DFT results

When ZrO₂ (polar orthorhombic Pca2₁) doped with Y on 12.5% of the cation sublattice and charge-balanced by vacancies on 3.12% of O sites ((111) layer strained biaxially by +2%, random alloy modelled by a single Zr₂₈Y₄O₆₂ SQS, no domain walls, long axis as 1 and polarization direction as 3, fluorite taken as the nonpolar reference) is calculated with r2SCAN+rVV10 (remark: not checked against measurements; the polar phase is strongly distorted; a more distorted form of the stress-free polar phase is lower), the elastic tensor component C44 is 51 GPa, the elastic tensor component C55 is 34 GPa and the elastic tensor component C66 is 73 GPa.
When Hf₀.₅Zr₀.₅O₂ (polar orthorhombic Pca2₁) doped with Pb on 3.12% of the cation sublattice and charge-balanced by vacancies on 1.56% of O sites (zero external stress, one Zr₁₆Hf₁₅PbO₆₃ SQS supercell, one domain, index 1 for the long axis and 3 for the polar axis, pointing along P relative to fluorite) is calculated with DFT (r2SCAN) (remark: not checked against measurements), the elastic tensor component C44 is 87 GPa, the elastic tensor component C55 is 82 GPa and the elastic tensor component C66 is 116 GPa.